Calculated properties

FeIrPt6 in I4/mmm, (100) surface, 3.9 Å film by DFT-PBEsol (remark: doubtful: the result may have an error that comes from the set-up or the analysis) → maximum local spin moment 3.139 Bohr magnetons
Pb2Zr3O8 in C2/m by DFT-PBEsol → transverse acoustic velocity v_T in polycrystalline form 2.332 km/s, Debye temperature from elastic wave velocities 310.6 K
(0 0 1) Ir2Ni8Zn surface in C2/m, film thickness 10.9 Å by DFT (r2SCAN) → E_surf 2.6 J/m²
Ni2ZnSnPb3 in Cm by DFT-PBEsol → volume per atom 21 Å³ per atom
In8P2SnAs5 in P2, closely spaced impurity pair by mBEEF (remark: doubtful: it includes the strain energy of another functional's geometry) → pair binding energy (negative = bound) -0.419 eV
β-ZnMoO4, Rh_Mo, substitution level 1/4 by DFT-PBEsol (remark: doubtful: two programs disagree under PBEsol) → substitutional energy 6.8 eV
Zr2C in R-3m, (11-20) surface, 8.3 Å film by DFT (LDA) → work function Φ 3.3 eV
YRuSi in P4/nmm, neutral Ru interstitial, 24-atom cell, from the pure elements by r2SCAN+rVV10 (remark: doubtful: it includes the strain energy of another functional's geometry) → energy of formation 1.4 eV
Ti3Nb13 in Amm2 by optB86b-vdW → mean density of states in a window of roughly ±0.4 eV centred on E_F 1.536 states/eV per atom
Pd4Ni2Pt3 in Fmm2 by DFT (LDA) → mean density of states in a window of roughly ±0.4 eV centred on E_F 1.596 states/eV per atom, spin polarisation of the electronic states near the Fermi level -24.64 %, maximum local spin moment 0.766 Bohr magnetons
(1 0 0) WRhNi6 surface in I4/mmm, film thickness 7.3 Å by DFT-PBEsol → mean density of states in a window of roughly ±0.2 eV centred on E_F 1.221 states/eV per atom, spin polarisation of the electronic states near the Fermi level -6.69 %, maximum local spin moment 0.086 Bohr magnetons
TiSn7O16 in C2 by DFT (r2SCAN) → volume per atom 12 Å³ per atom